Calculated properties

DFT-r2SCAN predicts that Y3GaSi3 [Cmcm, orthorhombic] has a net magnetic moment of 0.0 μB/atom.
DFT-r2SCAN gives kyawthuite (BiSbO4) [C2/c] a net magnetic moment of 0.0 μB/atom.